First-principles data

optB88-vdW//rev-vdW-DF2 predicts that the reaction Ru(C6H6)(chd)(g) + 6 AlH3(N(CH3)3)(g) → RuAl6(s) + 2 C6H6(g) + 6 N(CH3)3(g) + 10 H2(g) (chd: 1,3-cyclohexadiene) (remark: this method missed its lab check, putting depositions too far uphill) has a reaction energy from total electronic energies of -2.16 eV, a reaction free energy at 200 °C with each gas at 1 bar of -9.09 eV, a reaction free energy at 300 °C with each gas at 1 bar of -10.40 eV and a reaction free energy at 400 °C with each gas at 1 bar of -11.73 eV. PBEsol at r²SCAN's lattice predicts that a nitrogen-for-oxygen substitution (N_O) in IGZO (P2/m) (Ga and Zn ordered in rows, charge -1, Cs symmetry, local vibrational mode: the highest of 2) (remark: its lab check passed, but had no case like this) has a harmonic wavenumber of 735 cm⁻¹. rev-vdW-DF2 gives NH₃ adsorbed on Mo(111) (1.2 nm² surface supercell) a work function at a coverage of 0.8 per nm² of 3.64 eV, an adsorbate Bader charge, averaged over the adlayer, at 0.8 adsorbates/nm² of 0.04 e, a work function at a coverage of 3.3 per nm² of 2.56 eV, an adsorbate Bader charge, averaged over the adlayer, at 3.3 adsorbates/nm² of -0.03 e, a work function at a coverage of 5.8 per nm² of 2.27 eV and an adsorbate Bader charge, averaged over the adlayer, at 5.8 adsorbates/nm² of -0.10 e. ωB97M-V/SMD//B3LYP-D4 with no outer waters predicts that [Cu(NH₂OH)₂(H₂O)]+ in water (T-shaped, singlet, ligand bound by 2 amine N, protonated at O on N ×2; ligand, in any protonation state: hydroxylamine) has an IAO net charge q(Cu) of 0.70 e, a mean IAO group charge of a coordinated NH₂OH unit of 0.10 e, a sum of IAO atomic charges over the coordinated water molecule of 0.09 e and an IAO charge on the most positive H of 0.430 e. r²SCAN+rVV10 predicts that tetrakis(dimethylamido)hafnium adsorbed on a full inhibitor layer of butylphosphonic acid (bound by BuPO3H2 + OH* → PC4H10O3* + H2O; 3.4 per nm²), less one molecule per cell, on OH-terminated amorphous TiO₂ (4.1 OH nm⁻²) (1.46 nm² surface unit cell) (remark: not checked against measurements; a better pose may have been missed; one patch of a glass that a learned potential made; the adsorbed precursor has a lower state, perhaps behind a barrier; the reference layer relaxed to a lower form) has a molecular ΔE_ads (negative for binding) of -0.75 eV. r²SCAN+rVV10 predicts that the reaction N-AlMe(OiPr)* + H → N-AlMe* + iPrOH (ligand's removal by a hydrogen atom; following N-H* + AlMe2(OiPr) → N-AlMe(OiPr)* + CH4; the grafted Al is bonded to one N and one NH2 of the surface) on AlN(101̄0) passivated with NH₂ on Al and H on N, one on each top-layer atom (surface cell area 0.93 nm²) (remark: not checked against measurements) has an adsorption energy prior to reaction, negative for binding of -0.29 eV, an energy of the separated products relative to the separated reactants of 0.69 eV, a pre-desorption reaction energy, from separated reactants to adsorbed products of 0.33 eV and an energy of desorption of the gaseous product of 0.35 eV. r²SCAN+rVV10 gives polar orthorhombic (Pca21) ZrO2 with Er on 6.25% of the cation sites and compensating vacancies on 1.56% of the O sites (stress-free, one quasi-random Zr30Er2O63 cell, uniform polarization reversal through the tetragonal structure) an average anion displacement during polarization switching, measured against the cations of 0.531 Å and a path-averaged effective charge of an anion of -1.97 e. transition-state theory on r²SCAN+rVV10 gives the reaction SiH2I2 → SiH2I* + I* at a full inhibitor layer of butanethiol (bound by BuSH → C4H9S* + ½ H2; 6.1 per nm²), less one molecule per cell, on Cu (111), bare (10 Pa gas pressure, 1.48 nm² cell) (remark: not checked against measurements; the product can fall back, so it assumes a further step that takes 1 s; with estimated vibrations) a lg(r_net / s⁻¹) per site, competing pathways excluded, T = 250 °C of -7.3, a lg(r_net / s⁻¹) per site, competing pathways excluded, T = 400 °C of -8.4 and a lg(r_net / s⁻¹) per site, competing pathways excluded, T = 550 °C of -9.0. LAK + Boltzmann transport with a constant mean free path gives YNi₄Si (Cmmm) (after r2SCAN structural relaxation, unit cell with c < a < b) (remark: not checked against measurements) a Δρ⊥/ρ0 (orbital, averaged over three axes, Bλ = 100 T·nm) of 1.6 %, a Δρ⊥/ρ0 (orbital, averaged over three axes, Bλ = 1000 T·nm) of 45 %, a longitudinal orbital magnetoresistance Δρ/ρ at Bℓ = 100 T nm, averaged over three axes of 0.89 % and a longitudinal orbital magnetoresistance Δρ/ρ at Bℓ = 1000 T nm, averaged over three axes of 23 %. transition-state theory on r²SCAN+rVV10 predicts that the reaction Hf(NEtMe)4 → HfC12H32N4(H)* (in which the surface's O-H bond parts, with what it took from the surface in brackets; Hf(NEtMe)4 = tetrakis(ethylmethylamido)hafnium) at a full inhibitor layer of bis(dimethylamino)dimethylsilane (bound by SiMe2(NMe2)2 + H* → SiC4H12N* + C2H7N; 1.7 per nm²), less one molecule per cell, on amorphous HfO2 with 6.7 OH per nm² (1.19 nm² cell, gas at 10 Pa) (remark: not checked against measurements; a product has no bond to the surface, and might desorb; crowded by its periodic images; one patch of a glass that a learned potential made; the product can fall back, so it assumes a further step that takes 1 s; with estimated vibrations) has a lg(r_net / s⁻¹) per site, competing pathways excluded, T = 150 °C of -2.9, a lg(r_net / s⁻¹) per site, competing pathways excluded, T = 250 °C of -5.8 and a lg(r_net / s⁻¹) per site, competing pathways excluded, T = 350 °C of -8.2. HSE06 gives a fluorine–carbon defect pair (F_O–C_Al) in α-alumina (charge-state-specific ground-state geometry) (remark: not checked against measurements) a change in charged-state formation energy at EF = VBM, q = +2, hydrostatic ΔV/V = -1.5% of 74 meV, a change in charged-state formation energy at EF = VBM, q = +2, hydrostatic ΔV/V = +1.5% of -87 meV, a change in defect formation energy at -2% biaxial strain in the (001) plane for charge state +2, with the Fermi level at the VBM of -5 meV, a change in defect formation energy at +2% biaxial strain in the (001) plane for charge state +2, with the Fermi level at the VBM of 330 meV, a strain-induced shift in formation energy for the lowest-energy defect orientation, uniaxial stress along [100], -1% strain, q = +2, EF = E_VBM of -12 meV and a strain-induced shift in formation energy for the lowest-energy defect orientation, uniaxial stress along [100], +1% strain, q = +2, EF = E_VBM of 52 meV. r2SCAN gives a chlorine-for-phosphorus substitution (Cl_P) in B3 aluminum phosphide (charge state +2) an onsite force constant Φii of the chlorine atom along any direction of 2.4 eV/Å². r²SCAN+rVV10//rev-vdW-DF2 gives CH2C(O)CHCC(C)CC adsorbed on Ru(10-11) (remark: the same calculation in rev-vdW-DF2 missed its lab check) a formation energy (gas-phase references: CH₄, H₂O, H₂) of 9.44 eV. ωB97M-V//ωB97X-D3(BJ) predicts that FeCl(CO)₄⁻(g) → Fe(CO)₄(g) + Cl⁻(g) (remark: not checked against measurements; the double hybrid and the other functionals disagree; a ground state's spin is unsure) has a ΔE of dissociation at 0 K of 1.93 eV. LAK on r²SCAN geometries gives a Ga atom (neighbours O at 1.89, 1.89 and 1.91 Å; H at 1.84 Å; nearest metal Ga at 2.63 Å; 1.7 Å from the defect) at an O vacancy holding one H (charge 0; as H on metal; the missing O was bonded to 3 Ga; nearest metals Ga at 1.7 Å, Ga at 1.9 Å, Ga at 2.1 Å, Ga at 3.4 Å and Ga at 3.5 Å) in a-Ga-Zn-O (cation ratio Ga:Zn = 5:1) (remark: not checked against measurements; a learned potential made the glass; it may ionize in a larger cell; the isotropic part lacks core polarization; this form is never the stable one in HSE06) an isotropic hyperfine parameter for ⁶⁹Ga of 818 MHz, a principal hyperfine parameter Aii(⁶⁹Ga), smallest by absolute value of 780 MHz, an intermediate-magnitude principal value of the ⁶⁹Ga hyperfine tensor of 786 MHz and a principal ⁶⁹Ga HFCC (largest in magnitude) of 887 MHz. r²SCAN+rVV10//rev-vdW-DF2 predicts that the Langmuir–Hinshelwood reaction between Mo(NH)I₂* and H* giving Mo(NH)I* and HI* on Mo/N-terminated beta-Mo₂N(001) (remark: this method puts whole depositions too far uphill; the program warned about an electronic state) has an energy change of the surface reaction, each species adsorbed on its own of 2.03 eV.